First-principles data

DD-PBE0 on HSE06 geometries gives a pair made of Be substituting for Ga and As substituting for N (Be<sub>Ga</sub>–As<sub>N</sub>) in alpha-gallium mononitride (charge 0, spin 1/2, about Cs symmetry, nucleus: Ga with 3 N at 1.92 to 1.94 Å and 1 As at 2.30 Å, 2.3 Å from the atom with the most spin, mean of 2 alike) (remark: the isotropic part lacks core polarization) an isotropic hyperfine parameter a(⁶⁹Ga) of -31.3 MHz and a Ga-69 dipolar hyperfine constant A<sub>dip</sub> (A∥ = A<sub>iso</sub> + 2A_dip) of 5.52 MHz.